Ca₂GaO₆Ta in I4/m | PBEsol | static dielectric constant 36.9 [lab value: Ca(Ga0.5Ta0.5)O3 (alloy, perovskite): static permittivity = 25 (ceramic, microwave frequency)]
BaO₆SrTeZn in F4̄3m | MACE-MPA-0 (machine-learned potential) | elastic Debye temperature 397.2 K
SrCaTiSnO6 in Pmmm | LDA (remark: doubtful: it includes the strain energy of another functional's geometry) | energy of mixing from Sr2TiSnO6 and Ca2TiSnO6 in the P4/mmm structure 0.914 meV/atom
Al₅As₄Ga₃Sb₄ in Pm | PBEsol | calculated band gap 0.00 eV
ordered Sn₀.₂Si₀.₈C in Cm, neutral carbon-site vacancy (site 3 of 5), 30-atom cell, μ_i = μ_i(pure element) | LDA | formation energy 4.56 eV
AlB3P2As2 in R3m, (11-20) surface, 6.8 Å film | PBE+D3(BJ) (remark: doubtful: it includes the strain energy of another functional's geometry) | surface energy 1.40 J/m2
Ge₂O₁₂Si₃Zr in P1 | r²SCAN | static dielectric constant 5.5
3R-tungsten disulfide | HSE06 | calculated widest gap near the Fermi level 1.450 eV | calculated gap between filled and empty levels 1.450 eV [lab value: optical gap = 2.07 eV (3R)]
InGaAl6P6As2 in Cm | PET-MAD-S 1.6 (machine-learned potential) | shear modulus (Hill average) 42.70 GPa | Young's modulus (Hill average) 107.4 GPa | highest zone-centre vibration of the computed cell 455.3 cm⁻¹ | energy of mixing from GaAl3P3As and InAl3P3As in the R3m structure -1.538 meV/atom
scandium aluminate (ScAlO₃) in R3c, (112̄0) surface plane, film thickness 5.1 Å | PBE | electron affinity 2.75 eV
ordered Ga₀.₂₅Al₀.₇₅Sb in R3m, (112̄0) surface plane, film thickness 4.4 Å | PBE | ionization potential 5.05 eV
Zr2IrAuSn2 in R3m | r2SCAN+D3(BJ)-ATM | volume 21.8 Å³/atom
C₂HfSi in P3m1, (112̄0) surface plane, film thickness 10.1 Å | r²SCAN | electron affinity 2.29 eV
ordered Ge₀.₅Si₀.₅O₂ in Pc, (010) surface plane, film thickness 5.1 Å | SevenNet-l3i5 (machine-learned potential) | surface energy 0.61 J/m2
Ag₃Al in Pmmn, (100) surface plane, film thickness 4.6 Å | PBEsol | surface energy 1.00 J/m2
CLi in Immm, (100) surface plane, film thickness 10.9 Å | PBE | surface energy 0.47 J/m2